Calculated properties

an O vacancy with added 2 H near the interface of amorphous HfO2 on amorphous SiO2, 0.8 Å into the amorphous SiO2 from interface 1 by HISS (remark: one site in one model; a nearby site is lower; a lower state of another sort isn't counted; not checked against measurements) => −ΔE for the capture of 2 free H atoms, with q = +2 before and after capture 6.23 eV